First-principles data

According to HSE06-D3(BJ)//r²SCAN+rVV10, bis(ethylcyclopentadienyl)ruthenium adsorbed on a full inhibitor layer of (diethylamino)trimethylsilane (bound by SiMe3(NEt2) + H* → SiC3H9* + C4H11N; 0.7 per nm²) on model SiOCH: methylated a-SiO2, 2.8 Si-CH3 nm⁻², 1.4 OH nm⁻² (1.45 nm² periodic slab model) (remark: not checked against measurements; one patch of a glass that a learned potential made; the slab may have a lower form) has an E_ads of the molecule (negative = bound) of -0.91 eV.